Simulation summary

* Nb diffusion along the coincidence interface of Cu(111) with β-Si3N4(0001), matched at 9:1 surface cells, rotated by 0°, Si3N4 strained by -0.3% and -0.3%: GGA-PBEsol (remark: the same calculation in r2SCAN missed its lab check; an idealized interface; may depend on the cell's width) migration barrier of the Nb interstitial or interstitialcy (along [-101]) 1.46 eV, migration barrier of the Nb interstitial or interstitialcy (along [1-21]) 1.46 eV